[PBEsol+D3] orthorhombic SnCu₂Te₃ in No. 44, (001) plane strained biaxially by -1.6%: D(E) averaged from about 0.2 eV below to about 0.2 eV above EF = 0.148 states/eV per atom
[HSE06] Rh3Pt in I4/mmm: D(E) averaged from about 0.2 eV below to about 0.2 eV above EF = 0.984 states/eV per atom, average vF = 5.507 10⁵ m/s
[LDA (VWN)] orthorhombic CuMo in No. 51: D(E) averaged from about 0.2 eV below to about 0.2 eV above EF = 0.733 states/eV per atom, average vF = 3.907 10⁵ m/s
[optB88-vdW] WCoRu in Imm2: D(E) averaged from about 0.2 eV below to about 0.2 eV above EF = 1.368 states/eV per atom, average vF = 2.714 10⁵ m/s, spin polarisation in the vicinity of the Fermi level = -17.76 %, maximum site-projected spin moment = 0.787 Bohr magnetons
[MS0] orthorhombic Sc₄As₃S in No. 65: D(E) averaged from about 0.2 eV below to about 0.2 eV above EF = 0.219 states/eV per atom
[r2SCAN] V3S2 in I4/mmm: D(E) averaged from about 0.2 eV below to about 0.2 eV above EF = 0.666 states/eV per atom
[PBEsol] tetragonal In₂LuLa₅N₂ in No. 139: D(E) averaged from about 0.2 eV below to about 0.2 eV above EF = 0.539 states/eV per atom, VRH shear modulus G = 46.95 GPa, aggregate Young's modulus Y (VRH) = 116.6 GPa, elastic stiffness constant C11 = 126.0 GPa, elastic stiffness constant C12 = 53.65 GPa, elastic stiffness constant C13 = 44.04 GPa
[r2SCAN] tetragonal PdRuZr₄ in No. 123: D(E) averaged from about 0.2 eV below to about 0.2 eV above EF = 0.765 states/eV per atom, unscreened plasma energy averaged over polarisation directions = 4.074 eV, Drude plasma frequency for light polarized in the basal plane = 4.469 eV, bare c-axis plasma frequency ωp,c = 3.141 eV, direction-averaged ρλ = 12.19 10⁻¹⁶ Ω m², product of resistivity and electron mean free path in the ab plane = 10.45 10⁻¹⁶ Ω m²
[HSE06] hexagonal Zn₆AuPd₂ in No. 189: D(E) averaged from about 0.2 eV below to about 0.2 eV above EF = 0.245 states/eV per atom
[r2SCAN] hexagonal Nb₄GeSiN₂ in No. 187: D(E) averaged from about 0.2 eV below to about 0.2 eV above EF = 0.454 states/eV per atom
[SCAN] hexagonal CuZn in No. 187: D(E) averaged from about 0.2 eV below to about 0.2 eV above EF = 0.284 states/eV per atom, average vF = 10.63 10⁵ m/s
[r2SCAN-L] BaNbAuAs2 in I-4m2: D(E) averaged from about 0.2 eV below to about 0.2 eV above EF = 0.887 states/eV per atom
[optPBE-vdW] hexagonal In₃Ni₂CuMg₃ in No. 189: D(E) averaged from about 0.2 eV below to about 0.2 eV above EF = 0.348 states/eV per atom
[r2SCAN] trigonal ordered HfSe₁.₅Te₀.₅ in No. 156: D(E) averaged from about 0.2 eV below to about 0.2 eV above EF = 0.133 states/eV per atom
[HSE06] tetragonal InRu₃Sc₄ in No. 123: D(E) averaged from about 0.2 eV below to about 0.2 eV above EF = 0.437 states/eV per atom
[HSE06] monoclinic Ga₅NSb₄ in No. 8: D(E) averaged from about 0.2 eV below to about 0.2 eV above EF = 0.045 states/eV per atom